Compound  Symmetry  Functional  K0 [GPa]
TiCoGe  Pnma  SevenNet-l3i5 (machine-learned potential)  165